| formula | symmetry | case | theory | remark | average electron effective mass [m_0] | measured |
|---|---|---|---|---|---|---|
| zinc-blende boron phosphide | F-43m, cubic | -4.5% equibiaxial strain in (111), other strain components zero | DFT-r2SCAN | - | 0.34 | unstrained BP (zincblende, F-43m): electron mass = 0.67 m_e (300 K) |
| ZnGeN2 (zinc germanium nitride) | R-3m, rhombohedral | biaxially strained by -2.4% in the (0001) plane | RPBE | - | 0.35 | - |
| rock-salt calcium sulfide | Fm-3m, cubic | biaxially strained by -1.5% in the (001) plane | DFT (LDA) | doubtful | 0.37 | - |
| MgZnO2 | P4/mmm, tetragonal | +1.5% [001]/[100] shear strain | PBE+D3(BJ) | - | 0.23 | - |
| zinc-blende beryllium selenide | F-43m, cubic | biaxially strained by -1.5% in the (001) plane | DFT-PBEsol | - | 0.34 | - |
| NaTlS2 | R-3m, rhombohedral | - | r2SCAN+rVV10 | - | 0.40 | - |
| layered lithium cobalt oxide | R-3m, rhombohedral | at 10 gigapascals | DFT-r2SCAN | - | 1.67 | - |
| rutile tin dioxide | P4_2/mnm, tetragonal | biaxially strained by +1.5% in the (001) plane | DFT-PBE | - | 0.16 | unstrained SnO2 (P42/mnm): electron mass = 0.3 m_e (density-of-states) |
| rock-salt zinc oxide | Fm-3m, cubic | - | DFT-r2SCAN | - | 0.21 | ZnO (P63mc): electron mass = 0.27 m_e (mean value) |
| HgF2 | Fm-3m | - | DFT-r2SCAN | - | 0.31 | - |
| Cd2SSe | P-4m2 | - | WC | - | 0.07 | - |
| NaI (sodium iodide) | Fm-3m, cubic | - | DFT-PBEsol | - | 0.26 | - |
| RbN3 | P4/mmm | - | r2SCAN+D3(BJ) | - | 0.63 | - |
| O3-NaCoO2 | R-3m | - | LDA (VWN) | - | 1.06 | - |
| clausthalite (lead selenide) | - | uniaxial strain ∥ [001]: +4.5%, transverse dimensions constant | DFT-PBEsol | doubtful: the gap is so narrow that the bands may be inverted | 0.11 | unstrained PbSe (Fm-3m): electron mass = 0.07 m_e (300 K) |
| ZnSiN2 (zinc silicon nitride) | P3m1, trigonal | +2% equibiaxial strain in (0001), other strain components zero | mBJ | - | 0.28 | - |
| GaBP2 | P-4m2 | - | DFT-PBEsol | doubtful: the gap is so narrow that the bands may be inverted | 0.25 | - |
| cristobalite-type BPO4 | I-4 | +1% biaxial strain in the (001) plane | optB86b-vdW | - | 0.58 | - |
| parascandolaite (potassium magnesium fluoride) | - | - | DFT-r2SCAN | - | 0.52 | - |
| InScN2 | P-4m2 | on the lattice of InGaN2 | DFT-PBE | - | 0.30 | - |
| TiSiC2 | P3m1, trigonal | under uniaxial strain of +1.5% in the [11-20] direction | DFT-PBEsol | - | 0.25 | - |
| zinc-blende aluminum phosphide | - | uniaxial strain ∥ [001]: +2.4%, transverse dimensions constant | DFT-PBEsol | - | 0.33 | - |
| 2H-tin disulfide | P-3m1, trigonal | biaxially strained by -1% in the (0001) plane | PBE+D3 | - | 0.42 | - |
| BeWO4 (beryllium tungstate) | F-43m, cubic | - | DFT (LDA) | - | 2.56 | - |
| zinc-blende cadmium sulfide | - | +2.4% equibiaxial strain in (001), other strain components zero | PBEsol+D3 | - | 0.12 | unstrained CdS (P63mc): electron mass = 0.2 m_e (300 K) |
| GaAlO3 | R3m, rhombohedral | - | DFT (LDA) | doubtful: it relaxed to a cell whose proportions differ from the given one's by over 8% | 0.32 | - |
| CaAlSiH | P3m1, trigonal | -3% equibiaxial strain in (0001), other strain components zero | PBEsol+D3 | doubtful: the gap is so narrow that the bands may be inverted | 0.41 | - |
| zinc-blende copper(I) bromide | - | - | DFT-r2SCAN | - | 0.19 | electron mass = 0.28 m_e (from emission band temperature shift, exciton-electron collision emission) |
| zinc-blende aluminum antimonide | - | +5.4% [001]/[110] shear strain | DFT-PBE | - | 0.16 | unstrained AlSb (F-43m): electron mass = 0.39 m_e (300 K) |
| hexagonal sodium antimonide | - | biaxially strained by +2% in the (0001) plane | PBE+D3(BJ) | - | 0.06 | - |
| InAlP2 | P3m1, trigonal | biaxially strained by -0.8% in the (0001) plane | GLLB-SC | - | 0.38 | - |
| SrGaSiH | P3m1, trigonal | +2% equibiaxial strain in (0001), other strain components zero | r2SCAN+D3(BJ) | - | 0.27 | - |